Calculated properties

compound	case	method	scissile Rh–F bond distance [angstrom]	MBO(Rh–F) for the bond broken during the reaction	scissile H–O bond distance [angstrom]	MBO(H–O) for the bond broken during the reaction	r(Rh–O) for the bond made in the reaction [angstrom]	Rh-O Mayer bond order (bond formed by the reaction)
reactant complex (RC) of the protolysis RhF6(g) + CH3OH(g) → Rh(CH3O)F5(g) + HF(g)	quartet state	ωB97X-D3(BJ)	2.04	0.39	1.30	0.40	3.71	0.00